Computed values

Q: What does DFT-r2SCAN give for potassium hexaboride in Pm$\bar{3}$m?
A: The r2SCAN product of volumetric thermal expansion coefficient and isothermal bulk modulus at room temperature is 1.97 MPa/K.